We ran r2SCAN meta-GGA on a neutral Ta vacancy (V$_{Ta}$) in C1 N1 Ta2 (#187) (cell size N$_{atoms}$ = 36) and found that its mean outward shift of the defect site's first shell of neighbours is 0.131 Å and its largest shift of a host atom is 0.170 Å. We ran r²SCAN+D3(BJ)-ATM+SOC on La2Pd3Ga4Sn (P-4m2) and found that its density of states within about 0.4 eV of the Fermi level is 0.511 states/eV per atom. We ran mBEEF on the (001) surface of Pt6Pd5Ga (Immm) (17.5 Å film) (remark: doubtful: it includes the strain energy of another functional's geometry) and found that its surface energy is 1.73 J/m². We ran DFT-LDA on a 2D sheet of ordered Ga$_{0.5}$Al$_{0.5}$Se$_{0.5}$S$_{0.5}$ (#164) (thickness of 4 layers) and found that its ionization potential is 6.14 eV. When the (010) surface of LaBiO3 (P21/c) (6.3 Å film) is calculated with GGA-PBEsol, the ionization potential is 4.94 eV. We ran SevenNet-0 (machine-learned potential) on a neutral Pb vacancy (V$_{Pb}$) in rhombohedral cesium lead fluoride (30-atom simulation cell, with respect to the elemental phases) (remark: doubtful) and found that its defect formation energy is 3.63 eV. We ran r2SCAN meta-GGA on Ta4 W3 (#166) and found that its density of states within about 0.4 eV of the Fermi level is 0.792 states/eV per atom. When B4 Co4 Mg1 Sc1 (#123) is calculated with TM, the density of states within about 0.4 eV of the Fermi level is 0.414 states/eV per atom. When a (100)-oriented Mg1 S3 Zn2 surface (#119) (slab thickness = 3.8 Å) is calculated with r²SCAN+D4, the electron affinity is 3.04 eV. When a Cs-for-Ba substitution (Cs$_{Ba}$) in Ba1 Bi3 Pt1 (#1) (site fraction 1/6) is calculated with GGA-PBEsol, the substitution energy is 1.58 eV. We ran r2SCAN meta-GGA on the (010) surface of CoCu7 (P21/m) (5.0 Å film) (remark: doubtful: the cell isn't fully relaxed) and found that its density of states within about 0.2 eV of the Fermi level is 0.466 states/eV per atom, its spin polarisation near the Fermi level is -8.82 % and its largest spin moment on one atom is 2.021 μB. When a (11$\bar{2}$0)-oriented P1 Pd1 Sr1 surface (#194) (slab thickness = 6.1 Å) is calculated with HSE06 hybrid DFT, the work function is 3.07 eV. When a (100)-oriented Au2 Rh1 Sc1 surface (#119) (slab thickness = 8.1 Å) is calculated with SG4, the density of states within about 0.2 eV of the Fermi level is 0.446 states/eV per atom. We ran r2SCAN meta-GGA on a (100)-oriented Pt7 Si2 Zr1 surface (#139) (slab thickness = 6.0 Å) and found that its density of states within about 0.2 eV of the Fermi level is 0.553 states/eV per atom. We ran HSE06 hybrid DFT on a (010)-oriented C2 Hf3 N3 Ti2 surface (#44) (slab thickness = 6.7 Å) and found that its computed band gap is 0.00 eV. We ran r²SCAN+SOC on a neutral C interstitial in Ta2Mo3CrC6 (P3m1) (48-atom cell) and found that its density of states within about 0.4 eV of the Fermi level is 0.336 states/eV per atom. When a (110)-oriented Al3 Cu1 Ru2 surface (#123) (slab thickness = 8.6 Å) is calculated with PET-MAD-S 1.6 (machine-learned potential), the surface energy is 2.14 J/m². We ran GW (G0W0@r²SCAN) on a Se-for-O substitution (Se$_{O}$) (2-fold site) in ordered Ba$_{1.5}$Ca$_{0.5}$GeO$_{4}$ (#164) (site fraction 1/16) and found that its computed widest gap near the Fermi level is 5.604 eV and its computed gap between filled and empty levels is 5.604 eV. We ran PET-OMat-S (machine-learned potential) on a (110)-oriented Cr1 Rh8 surface (#139) (slab thickness = 11.3 Å) and found that its surface energy is 2.37 J/m². We ran r2SCAN meta-GGA on a (100)-oriented As2 Ca1 Fe1 Ni1 surface (#119) (slab thickness = 6.0 Å) (remark: not the ground state) and found that its net moment is 0.58 μB per atom. When La3 P2 S1 (#164) is calculated with WC, the density of states within about 0.2 eV of the Fermi level is 0.307 states/eV per atom. When the (11-20) surface of CrRu3 (P-6m2) (8.0 Å film) is calculated with OFR2 (remark: doubtful: it includes the strain energy of another functional's geometry), the surface energy is 3.17 J/m². We ran PET-MAD-S 1.6 (machine-learned potential) on a neutral Ti vacancy (13-fold site) in Ti6VSb2 (P-62m) (27-atom cell, from the pure elements) and found that its defect formation energy is 2.54 eV. We ran GGA-PBEsol on a (001)-oriented P1 Sr2 surface (#227) (slab thickness = 9.3 Å) and found that its computed band gap is 0.00 eV. We ran r2SCAN meta-GGA on Nb1 Si3 Ta3 (#63) and found that its density is 10.72 g/cm³, its mean distance to the nearest neighbour is 2.710 Å, its lattice constant a is 4.787 Å, its lattice constant b is 19.47 Å, its lattice constant c is 4.787 Å and its mean distance from Nb to its 10 nearest neighbours is 2.792 Å. We ran r2SCAN meta-GGA on an Au-for-Al substitution (Au$_{Al}$) in 2H-copper aluminum oxide (site fraction 1/8) and found that its lattice constant a is 2.910 Å, its lattice constant c is 11.33 Å, its mean distance from the doped site to its 6 nearest neighbours is 2.135 Å and its change in volume per atom is 4.988 %. We ran r²SCAN+rVV10+SOC on Ag2 Cu1 In4 (#12) and found that its density of states within about 0.2 eV of the Fermi level is 0.361 states/eV per atom. When Ni2 Ti3 Zn1 (#123) is calculated with GAM, the density of states within about 0.4 eV of the Fermi level is 1.321 states/eV per atom. We ran HSE06 hybrid DFT on an Ir-for-Ru substitution (Ir$_{Ru}$) in Al2 La5 Ru3 (#199) (site fraction 1/12) and found that its substitution energy is -0.99 eV. When a (110)-oriented Ag1 Cu3 Ru2 surface (#38) (slab thickness = 4.4 Å) is calculated with r²SCAN+SOC, the surface energy is 1.33 J/m². We ran GGA-PBEsol on a (110)-oriented F4 Ir1 O2 Rb2 surface (#12) (slab thickness = 10.3 Å) and found that its net moment is 0.11 μB per atom. We ran OFR2 on Ti5Al (Cmmm) and found that its density of states within about 0.4 eV of the Fermi level is 1.258 states/eV per atom.